At the HSE06 on r2SCAN+rVV10 geometries level, a free-standing (100) film of 6 cation layers cut from polar orthorhombic (Pca21) ZrO2 (polar axis c, with 2 HCl taken up on each face per 26 Å² cell) (remark: this method missed its lab check; sensitive to the arrangement of H; the k-mesh can miss a band edge) shows a depth of the bulk valence band maximum below the average of the two surface vacuum levels of 9.60 eV.
At the one-shot HSE06 on r2SCAN+rVV10 orbitals and geometries level, a freestanding HfO$_2$ membrane with (011) faces and 8 cation layers, derived from the polar oIII polymorph (Pca2_1) (top and bottom surfaces each with 3 adsorbed HF per 37 Å² cell, polar direction c) (remark: this method missed its lab check; sensitive to the arrangement of H; the k-mesh can miss a band edge) shows an E$_{vac}$ − E$_{VBM}$(bulk) at the positive polar surface of 7.56 eV and an ionisation energy I from bulk E$_v$ at the surface with negative bound charge of 9.32 eV.